[r2SCAN on HSE06 geometries] β-Ga2O3 (C2/m), Cl on O's site next to Li on Ga's site, charge +1, spin 1, on the Ga site with 4 O at a mean 1.84 Å and the O site with 3 Ga at a mean 1.91 Å, about Cs symmetry, nucleus: Ga with 4 O at 1.82 to 1.89 Å, 1.89 Å from the atom with the most spin, mean of 2 alike (remark: the sign means little, as η is near 1): ⁶⁹Ga quadrupole coupling constant = -22.7 MHz
[r2SCAN on HSE06 geometries] hexagonal gallium mononitride, rhodium interstitial defect (Rh_i), charge 0, spin 1/2, about C1 symmetry, nucleus: Ga with 4 N at 1.91 to 1.95 Å, 4.16 Å from the atom with the most spin: ⁶⁹Ga quadrupole coupling constant = -4.03 MHz, Voronoi spin population of the atom = 0.010 electrons